We ran rev-vdW-DF2 on a cluster of 3 palladium atoms on a bare (101̄0)-oriented wurtzite ZnO substrate (best structure from the search, no reaction with the substrate) (remark: the same calculation in r2SCAN+rVV10 missed its lab check) and found that its Eb = [n E_adatom/slab − E_cluster/slab − (n − 1) E_slab]/n is 0.57 eV, its E_(N−1) + E1 − EN (adsorbed clusters and isolated adatom) is 1.22 eV, its formation energy per atom relative to the bulk metal is 1.49 eV and its average binding energy per atom of the supported cluster, free-atom reference (positive = bound) is 2.53 eV. We ran r2SCAN+rVV10 on the short-circuited Pt/BaTiO₃/Pt heterostructure (tetragonal P4mm film, all layers (001)-oriented) (17 cation planes thick, ending in TiO2, fcc Pt strained to fit the film, abrupt single-domain model, with Hf in place of all the outermost cations at its top interface, polarized toward the top interface, at the interface that the polarization points away from) (remark: not checked against measurements) and found that its number of contacts per unit area between film O and electrode Pt atoms is 12.7 per nm², its shortest contact distance between film O and electrode Pt atoms is 2.11 Å, its mean interfacial bond length between film O and electrode Pt is 2.11 Å, its number of contacts per unit area between film Ti and electrode Pt atoms is 25.4 per nm², its shortest contact distance between film Ti and electrode Pt atoms is 2.94 Å and its mean interfacial bond length between film Ti and electrode Pt is 2.94 Å. When an O atom (bonded to 2 Ga and 1 Zn at 1.82 to 1.96 Å) in amorphous InGaZnO_x (In/Ga/Zn molar ratio 3/2/1) (sample 6, generated by quenching, no defect introduced) is calculated with HSE06 on r2SCAN geometries (remark: such values missed their lab check; a learned potential made the glass), the ¹⁷O quadrupole coupling constant (C_Q) is 5.14 MHz. We ran r2SCAN meta-GGA on Mn_Al in luzonite Ga₃AlAs₄ (alloy with ordered site occupancies) and found that its Bader charge on Mn for defect charge state q = 0 is 0.94 e and its Bader charge on Mn for defect charge state q = -1 is 0.94 e. When the reaction Ti(NH2)Cp2* → TiCp2(NH)* + H* on N/Ti-terminated TiN(100) is calculated with harmonic transition-state theory on RPBE//rev-vdW-DF2, the log10(k1/s⁻¹), forward step, T = 200 °C is 2.8, the log10(k1/s⁻¹), forward step, T = 300 °C is 4.6, the log10(k1/s⁻¹), forward step, T = 400 °C is 5.8 and the log10 of the reverse reaction rate per site in s⁻¹ at unit coverages and 300 °C is 6.3. When Cu on the Ta site at the (112̄2) twin boundary in WC-type TaN (Γ = 1/0.84 atoms/nm²) is calculated with DFT (PBEsol) (remark: not checked against measurements), the Rice-Wang strengthening energy per solute atom (positive = strengthening, negative = embrittling), solute in its most stable site on either fracture surface is -0.92 eV. When Rh_Hf in HfZrO₄ (Cmmm) (growth conditions chosen to minimise the dopant's formation energy, chemical potentials of -0.32 eV (Rh) and -8.85 eV (Hf) referenced to the elements) is calculated with r2SCAN with HSE06 band edges (remark: the host itself is unstable; the chemical potentials are unsure; not checked against measurements), the defect formation energy at the valence band maximum (q = -4) is 16.14 eV and the E_form (EF at midgap) is 0.32 eV. We ran r2SCAN+rVV10//rev-vdW-DF2 on the reaction CH3CH2OH* → CH2CH2OH* + H* on Ir(111) precovered with 1.9 hfac per nm² (1.61 nm² cell, hfac: hexafluoroacetylacetonate) (remark: the same calculation in rev-vdW-DF2 missed its lab check on clean surfaces' barriers; the clean surface's cell may differ in width) and found that its difference in gas-referenced transition-state energy between the covered and clean surfaces (covered − clean) is -0.35 eV. When a C atom (bonded to 3 H and C; one of 2 alike) of intact adsorbed ZnEt2 on pristine Cu(111) (surface coverage 0.67 nm⁻²) is calculated with r2SCAN+rVV10 (remark: at best metastable, as a reacted form is lower), the length of the shortest carbon–hydrogen bond is 1.09 Å, the C-H bond length (max) is 1.10 Å, the d_C-C is 1.52 Å and the vertical offset Δz from the highest non-H atom of the pre-adsorption surface is 3.3 Å. When an In atom (bonded to 5 O; 3.61 Å from the defect) at an O vacancy holding one H (charge -1; as H on metal; the missing O was bonded to 1 In and 2 Ga; nearest metals Ga at 1.7 Å, In at 1.8 Å, Ga at 2.2 Å, Ga at 3.2 Å and Ga at 3.3 Å) in amorphous indium-gallium oxide (1:5 In:Ga) is calculated with r2SCAN meta-GGA (remark: not checked against measurements; a learned potential made the glass; metals trap two of the electrons, and in HSE06 such forms are almost never as stable as charge +1; without the cell's charged background, about 0.2 eV higher per unit of positive charge; with the core hole its sign may differ), the initial-state indium 1s core-electron binding energy minus its mean value in the film without defects is 0.09 eV and the In 1s binding energy shift without final-state effects, relative to the same atom in the absence of the defect is -0.32 eV. When surface CHCCH splitting into CHC and CH, all adsorbed, on Ni/Si-terminated NiSi(111) precovered with 13.0 O per nm² (lateral cell area: 1.16 nm²) is calculated with r2SCAN+rVV10//rev-vdW-DF2 (remark: the same calculation in rev-vdW-DF2 missed its lab check on clean surfaces' barriers; the layer has a lower arrangement that the search missed; the barrier may be too high, as the path starts above the reactants' lowest state; the surface itself rearranges; counts from the reactant's rearranged layer; the top may be too high, as its layer is in a higher form than the reactant's; may include a further rebuilding of the surface), the difference in gas-referenced transition-state energy between the covered and clean surfaces (covered − clean) is 0.25 eV. When In migration by the vacancy mechanism in Nb2N (P-31m) (on Nb's site, paired with a vacancy of Nb) is calculated with r2SCAN meta-GGA (remark: not checked against measurements; activation energies built on it missed their lab check), the migration barrier within the (001) plane is 3.33 eV, the upper bound on the migration barrier for three-dimensional diffusion is 3.81 eV and the highest transition-state energy among the impurity hops, referenced to the ground-state impurity–vacancy complex is 0.92 eV. When gaseous ZrCl(NH2)3 (name: triamidochlorozirconium) is calculated with G0W0@ωB97X-D3(BJ)//ωB97X-D3(BJ) (remark: not checked against measurements), the EB of occupied level 1 (numbered from the HOMO, degenerate levels grouped) is 9.7 eV, the EB of occupied level 2 (numbered from the HOMO, degenerate levels grouped) is 9.9 eV, the EB of occupied level 3 (numbered from the HOMO, degenerate levels grouped) is 11.3 eV, the EB of occupied level 4 (numbered from the HOMO, degenerate levels grouped) is 12.0 eV, the EB of occupied level 5 (numbered from the HOMO, degenerate levels grouped) is 13.0 eV and the EB of occupied level 6 (numbered from the HOMO, degenerate levels grouped) is 16.2 eV. We ran PBEsol at r2SCAN's lattice on Fe on Ga's site next to interstitial Be in wurtzite GaN (P63mc) (charge +1, Cs symmetry, local vibrational mode: the 3rd highest of 7, in a phonon gap) (remark: its lab check passed, but had no case like this) and found that its harmonic vibrational wavenumber is 475 cm-1. When an AbC–BccB-stacked parallel van der Waals heterobilayer of GaSe-type AlSe on SnS₂ (bottom-up stacking notation, uppercase anions, strained into a commensurate 1×1 cell) is calculated with r2SCAN+rVV10 (remark: not checked against measurements), the vacuum-aligned VBM (upper-side vacuum as zero, at 0.31 of the Γ-to-K path) is -6.062 eV, the VBM weight on layer 1 from the bottom is 7 %, the VBM weight on layer 2 from the bottom is 93 %, the CBM energy at the M point referenced to the top-surface vacuum level is -5.171 eV, the projected weight of the lowest-energy conduction band state on layer 1 from the bottom is 99 % and the projected weight of the lowest-energy conduction band state on layer 2 from the bottom is 1 %. When an O atom (neighbours In at 2.07 Å (which has 5 O), In at 2.13 Å (6 O), In at 2.14 Å (5 O)) in amorphous In-Ga oxide (In:Ga = 3:1) (defect-free, quenched sample 8, 1 eV broadening, energy scale calibrated to ZnO's measured peak) is calculated with LAK with a full core hole on r2SCAN geometries (remark: such values missed their lab check; a learned potential made the glass), the O K-edge onset energy (σ = 0.25 Mb) is 531.37 eV, the E_centroid (O K-edge XAS, 528–548 eV) is 538.42 eV, the O K-edge XANES peak energy (peak 1 of 4) is 533.2 eV, the energy of the 2nd of 4 peaks in the O K-edge XANES is 536.6 eV, the energy of the 3rd of 4 peaks in the O K-edge XAS spectrum is 541.1 eV and the E_peak (O K-edge XAS, peak 4 of 4) is 544.3 eV.